DFT results

an isolated S⁰–Tc⁰ atom pair (lowest state found, classical two-body scattering using the repulsive portion of V(R), COM collision energy) was studied in scalar-relativistic LDA (remark: not checked against measurements), where its momentum-transfer cross section (at 100 eV) equals 3.66 Å², its momentum-transfer cross section (at 300 eV) equals 2.31 Å², its momentum-transfer cross section (at 1000 eV) equals 1.18 Å² and its momentum-transfer cross section (at 3000 eV) equals 0.573 Å².
Within scalar-relativistic ωB97M-V, an isolated V⁰–Ge⁰ atom pair (lowest state found, classical two-body scattering using the repulsive portion of V(R), COM collision energy) (remark: not checked against measurements) is found to have a momentum-transfer cross section (at 100 eV) of 3.68 Å², a momentum-transfer cross section (at 300 eV) of 2.23 Å², a momentum-transfer cross section (at 1000 eV) of 1.12 Å² and a momentum-transfer cross section (at 3000 eV) of 0.574 Å².
Within scalar-relativistic ωB97M-V, an isolated Ni⁰–Lu⁰ atom pair (lowest state found, classical two-body scattering using the repulsive portion of V(R), COM collision energy) (remark: not checked against measurements) is found to have a momentum-transfer cross section (at 100 eV) of 3.93 Å², a momentum-transfer cross section (at 300 eV) of 2.59 Å², a momentum-transfer cross section (at 1000 eV) of 1.53 Å² and a momentum-transfer cross section (at 3000 eV) of 0.859 Å².
Within scalar-relativistic MP2, an isolated C⁰–Mg⁰ atom pair (lowest state found, classical two-body scattering using the repulsive portion of V(R), COM collision energy) (remark: not checked against measurements) is found to have a momentum-transfer cross section (at 100 eV) of 1.69 Å², a momentum-transfer cross section (at 300 eV) of 0.830 Å², a momentum-transfer cross section (at 1000 eV) of 0.339 Å² and a momentum-transfer cross section (at 3000 eV) of 0.116 Å².